First-principles data

HISS gives near-interfacial V_O defect with one H atom added, a-HfO₂ on a-InGaZn₄O₇ (2.7 Å into the amorphous InGaZn4O7 from interface 1) (remark: one site in one model; the glass itself may hold the carrier; the passivant doesn't stay bonded at the defect; includes a wider rearrangement of the stack; the same calculation in HSE06 missed its lab check) a transition level above valence band of amorphous InGaZn4O7 (+3/+1) of 3.24 eV.
HSE06 predicts that hydrogen interstitial close to the amorphous Al₂O₃/amorphous InGaZn₄O₇ interface (1.7 Å into the amorphous InGaZn4O7 from interface 2, bonded to 1 O at charge +1, bonded to 2 Zn at charge -1) (remark: one site in one model; a metastable level; the glass itself may hold the carrier; this method missed its lab check) has a transition level above valence band of amorphous InGaZn4O7 (0/-1) of 1.49 eV, a transition level below conduction band of amorphous InGaZn4O7 (0/-1) of 0.99 eV, a transition level above valence band of amorphous Al2O3 (0/-1) of 1.63 eV and a transition level below conduction band of amorphous Al2O3 (0/-1) of 3.80 eV.